First-principles data

| formula | space group | case | functional | remark | result | measured |
|---|---|---|---|---|---|---|
| Mg2MnCdSeTe3 | Pm | - | r²SCAN | not the ground state | formation enthalpy -0.89 eV/atom | - |
| LaSnO | P4/nmm, no. 129 | - | BLYP | - | DOS within ~0.2 eV of E$_F$ 0.285 states/eV per atom | - |
| C$_4$H$_4$O$_2$ | P2$_1$, no. 4 | +3% biaxial strain in (001), no Poisson relaxation | HSE06+D3 | - | calculated energy band gap 5.11 eV | - |
| Sr$_2$RuBiO$_6$ | Fm$\bar{3}$m, no. 225 | - | r²SCAN | - | formation enthalpy -1.99 eV/atom | - |
| Zn$_3$PrBi$_2$ | P$\bar{3}$m1, no. 164 | - | SOGGA | - | magnetization M 0.42 μ_B/atom | - |
| Rb4CdAs2 | R-3m | on the lattice of K4CdAs2 | evGW@r2SCAN | - | calculated smallest direct gap 2.118 eV | - |
| Co$_3$Pt$_2$Ni | P3m1, no. 156 | using the Ru$_3$Pt$_2$Ni cell parameters | r²SCAN | - | magnetization M 1.25 μ_B/atom | - |
| NiAs-type VS | - | at 2.5 GPa | r²SCAN | - | DOS within ~0.2 eV of E$_F$ 0.731 states/eV per atom; mean Fermi speed 3.677 10⁵ m/s | - |
| B2 TiNi | Pm-3m | - | HSE | doubtful: it includes the strain energy of another functional's geometry | formation enthalpy -0.27 eV/atom | formation enthalpy = -0.345 eV/atom (CsCl type, 298 K) |
| Ni$_6$CuAgGa$_4$ | I4/mmm, no. 139 | under biaxial strain of +1% in the (100) plane | HSE | - | V/N 12.4 Å3/atom | - |
| B$_2$PAs | I$\bar{4}$2d, no. 122 | [001] axis strained uniaxially by -0.8% | r2SCAN+rVV10 | - | m$_h$* (harmonic average over directions) 0.253 mₑ; elastic strain energy 0.784 meV per atom; uniaxial tensile stress (negative in compression) -2.390 GPa | - |
| Au$_8$Zn$_3$ | C2/m, no. 12 | - | GGA-PBEsol | - | calculated energy band gap 0.00 eV | - |
| Au$_4$Cu$_4$Ge | I4/mmm, no. 139 | - | LDA | - | formation enthalpy 0.05 eV/atom | - |
| ZrPtSe$_3$Te | Cm, no. 8 | at 1.5 GPa | r2SCAN+D3(BJ) | - | V/N 24.2 Å3/atom | - |
| Y$_2$NiZn | P2$_1$/m, no. 11 | - | r²SCAN | - | length of lattice vector a 5.822 Å; unit cell dimension b 4.394 Å; c-axis lattice parameter 7.306 Å; density 5.810 g/cm^3; average nearest-neighbor distance 2.754 Å; β angle of the conventional unit cell 112.6 ° | - |
| Ni$_2$PdAuSn$_2$ | P4/nmm, no. 129 | - | r²SCAN | - | V/N 16.6 Å3/atom | - |
| NaBa$_2$Sr$_2$B$_3$N$_6$ | Fmmm, no. 69 | - | SevenNet-l3i5 (machine-learned potential) | - | modulus of rigidity (Hill average) 31.38 GPa; modulus of elasticity (Hill average) 81.56 GPa; polycrystalline Poisson's ratio ν (Hill average) 0.299; polycrystalline longitudinal sound velocity 5.126 km/s; transverse elastic wave velocity in the polycrystal 2.743 km/s; Debye temperature Θ$_D$ from the average sound velocity 356.4 K | - |
| MoFeGa | I4mm, no. 107 | - | r²SCAN | doubtful | Debye temperature Θ$_D$ from the average sound velocity 469.6 K | - |
| ordered MoS$_{0.5}$Te$_{1.5}$ | P$\bar{6}$m2, no. 187 | P3m1 ordering, 12% unlike pairs | rev-vdW-DF2 | - | formation enthalpy -0.39 eV/atom | - |
| GaBrF | P$\bar{1}$, no. 2 | - | B3LYP | - | calculated energy band gap 3.96 eV | - |
| Mn14CrCo | P4/mmm | - | GGA-PBEsol | - | density 8.809 g/cm^3; average nearest-neighbor distance 2.437 Å; length of lattice vector a 4.899 Å; c-axis lattice parameter 6.912 Å; average distance from the Cr site to its 12 nearest neighbors 2.458 Å | - |
| AgCuZn4 | C2/m | -4.5% biaxial strain in the (100) plane, other dimensions held | GGA-PBEsol | - | calculated energy band gap 0.00 eV | - |
| Ta$_3$CuAu$_2$Zn$_6$ | Cmmm, no. 65 | - | LDA | - | V/N 14.5 Å3/atom | - |
| CaSnS2 | P4/nmm | started as Pmn21 | GGA-PBEsol | - | C$_{33}$ 133.8 GPa; C$_{44}$ 17.37 GPa; E − E(P21/m) 0.00 meV per atom; polycrystalline Poisson's ratio ν (Hill average) 0.274; polycrystalline longitudinal sound velocity 5.080 km/s; transverse elastic wave velocity in the polycrystal 2.836 km/s | - |